At the ωB97M-V/C-PCM//B3LYP-D4 level, the oxidation of the Ge–Si bond in SiGe (modeled by the cluster Ge(OH)$_3$-SiH$_3$) by H$_2$O$_2$ combined with HF in aqueous solution (3 further explicit waters, etchant at 1 mol/L, its parts already together, multistep oxidation) (remark: this method missed its lab check; no saddle was found, so a constrained structure stands in for it) shows a Gibbs energy of the second transition state relative to the separated reactants (Ge-Si breaks, 25 °C) of 29.1 kJ/mol. According to ωB97M-V/SMD//B3LYP-D4, Si-O bond breaking by H$_3$PO$_4$(aq) in SiO$_2$ modeled as a Si(OH)F$_2$-OSiH$_3$ cluster (6 further explicit waters, etchant at 1 mol/L, associative path) (remark: this method missed its lab check; in ωB97M-V/SMD it lies below a neighboring minimum, so is no barrier from that side) has a Gibbs energy of the second transition state relative to the separated reactants (H transfer, 25 °C) of 53.0 kJ/mol and a Gibbs energy of the third transition state relative to the separated reactants (Si-O breaks, 25 °C) of 55.6 kJ/mol. According to ωB97M-V/C-PCM//B3LYP-D4, aq. HO$_2$⁻ oxidation of GeH(GeH$_3$)$_2$-SiH$_3$ (Ge-Si bond, cluster model for SiGe) (3 further explicit waters, etchant at 1 mol/L, multistep oxidation) (remark: this method missed its lab check) has a Gibbs energy of the second transition state relative to the separated reactants (Ge-Si breaks, 25 °C) of 25.9 kJ/mol. According to ωB97M-V/C-PCM//B3LYP-D4, the aqueous cleavage of the Si-H bond of Si(OSiH3)(SiH3)2-H (a cluster model of silicon's native oxide) by water (helped by H3PO4) (3 further explicit waters, etchant at 1 mol/L, associative path) (remark: this method missed its lab check; in ωB97M-V/SMD it lies below a neighboring minimum, so is no barrier from that side) has a Gibbs energy of the second transition state relative to the separated reactants (2 H transfers, 25 °C) of 93.4 kJ/mol. According to ωB97M-V/SMD//B3LYP-D4, the aqueous oxidation of the Si-H bond of SiH(SiH3)2-H (a cluster model of silicon) by HO2⁻ (no further explicit waters, etchant at 1 mol/L, multistep oxidation) (remark: this method missed its lab check; probably too high, as this functional overestimates saddles with a long O-O bond; with so few waters the separated reactants lie too high, so the etchant seems too reactive) has a Gibbs energy of the second transition state relative to the separated reactants (H-O forms, Si-H breaks and O-O breaks, 25 °C) of 55.8 kJ/mol. At the LC-ωPBE-D3(BJ)/SMD//B3LYP-D4 level, the reaction of H$_2$O$_2$ with Sc(OH)$_2$(H$_2$O)–OSc(OH)$_2$(H$_2$O) (model compound for Sc$_2$O$_3$) in water that cleaves the Sc–O linkage but not the reagent's O–O bond (3 further explicit waters, etchant at 1 mol/L, a path on which the metal first binds the new group) (remark: this method missed its lab check; in ωB97M-V/SMD it lies below a neighboring minimum, so is no barrier from that side; includes the metal's uptake of water; the metal may hold too few waters; forms with a further bridge, which can be much lower, were left out) shows a Gibbs energy of the second transition state relative to the separated reactants (H transfer, 25 °C) of -74.3 kJ/mol. At the ωB97M-V/SMD//B3LYP-D4 level, the reaction of H$_3$O⁺(aq) with the InP model cluster In(OH)$_2$(H$_2$O)-PH$_2$ that hydrolyzes the In–P bond (no further explicit waters, etchant at 1 mol/L, hydrolysis) (remark: this method missed its lab check; in ωB97M-V/SMD it lies below a neighboring minimum, so is no barrier from that side; includes the metal's uptake of water; the metal may hold too few waters; with so few waters the separated reactants lie too high, so the etchant seems too reactive) shows a Gibbs energy of the second transition state relative to the separated reactants (In-P breaks, 25 °C) of -26.7 kJ/mol. At the ωB97M-V/SMD//B3LYP-D4 level, the H$_3$PO$_4$-promoted aqueous-phase hydrolysis of the Si-Ge linkage in the SiH$_2$(OH)-GeH$_3$ cluster representing SiGe (3 further explicit waters, etchant at 1 mol/L, direct path with no adduct) (remark: this method missed its lab check; in ωB97M-V/SMD it lies below a neighboring minimum, so is no barrier from that side) shows a Gibbs energy of the second transition state relative to the separated reactants (H transfer, 25 °C) of 66.7 kJ/mol. At the LC-ωPBE-D3(BJ)/SMD//B3LYP-D4 level, the aqueous cleavage of the Si-O bond of Si(OH)F2-OSiH3 (a cluster model of SiO2) by acid hydrolysis with H3O⁺ (4 further explicit waters, etchant at 1 mol/L, associative path) (remark: this method missed its lab check; in ωB97M-V/SMD it lies below a neighboring minimum, so is no barrier from that side; probably too high, as the hydronium must stay beside the bond) shows a Gibbs energy of the second transition state relative to the separated reactants (H transfer, 25 °C) of 48.0 kJ/mol and a Gibbs energy of the third transition state relative to the separated reactants (H transfer, 25 °C) of 48.9 kJ/mol. According to ωB97M-V/C-PCM//B3LYP-D4, the aqueous cleavage of the Ge-O bond of Ge(OH)$_3$-OGe(OH)$_3$ (a cluster model of GeO$_2$) by oxalic acid (3 further explicit waters, etchant at 1 mol/L, associative path) (remark: this method missed its lab check; in ωB97M-V/SMD it lies below a neighboring minimum, so is no barrier from that side) has a Gibbs energy of the second transition state relative to the separated reactants (H transfer, 25 °C) of 35.8 kJ/mol. According to ωB97M-V/SMD//B3LYP-D4, the aqueous reaction in which HF breaks the Ge-Ge bond of the Ge model cluster Ge(GeH$_3$)(OH)$_2$-GeH$_3$ (2 further explicit waters, etchant at 1 mol/L, direct path with no adduct) (remark: this method missed its lab check; in ωB97M-V/SMD it lies below a neighboring minimum, so is no barrier from that side) has a Gibbs energy of the second transition state relative to the separated reactants (H transfer, 25 °C) of 122.7 kJ/mol. At the r2SCAN-D4/SMD//B3LYP-D4 level, the aqueous cleavage of the Si-Ge bond of SiH2(GeH3)-GeH3 (a cluster model of SiGe) by HF2⁻ (4 further explicit waters, etchant at 1 mol/L, associative path) (remark: this method missed its lab check; no saddle was found, so a constrained structure stands in for it; in ωB97M-V/SMD it lies below a neighboring minimum, so is no barrier from that side) shows a Gibbs energy of the second transition state relative to the separated reactants (Si-Ge breaks, 25 °C) of 77.5 kJ/mol. At the r2SCAN-D4/SMD//B3LYP-D4 level, Sn-O bond breaking by H$_3$PO$_4$(aq) in SnO$_2$ modeled as a Sn(OH)$_2$F-OSn(OH)$_3$ cluster (3 further explicit waters, etchant at 1 mol/L, a path on which the metal first binds the new group) (remark: this method missed its lab check; no saddle was found, so a constrained structure stands in for it; includes the metal's uptake of water; the metal may hold too few waters; forms with a further bridge, which can be much lower, were left out) shows a Gibbs energy of the second transition state relative to the separated reactants (Sn-O breaks and H transfer, 25 °C) of -87.6 kJ/mol. At the ωB97M-V/SMD//B3LYP-D4 level, the aqueous cleavage of the Ge-O bond of GeH(SiH3)2-OH (a cluster model of SiGe) by F⁻ (3 further explicit waters, etchant at 1 mol/L, associative path) (remark: this method missed its lab check; in ωB97M-V/SMD it lies below a neighboring minimum, so is no barrier from that side) shows a Gibbs energy of the second transition state relative to the separated reactants (Ge-O breaks and 2 H transfers, 25 °C) of 83.2 kJ/mol. According to ωB97M-V/C-PCM//B3LYP-D4, aqueous-phase Si–N bond scission by H$_3$PO$_4$ + H$_3$O⁺ in the SiCN model cluster Si(CH$_3$)(OH)$_2$-NHSiH$_3$ (3 further explicit waters, etchant at 1 mol/L, its parts already together, associative path) (remark: this method missed its lab check; in ωB97M-V/SMD it lies below a neighboring minimum, so is no barrier from that side) has a Gibbs energy of the second transition state relative to the separated reactants (Si-N breaks, 25 °C) of 10.9 kJ/mol.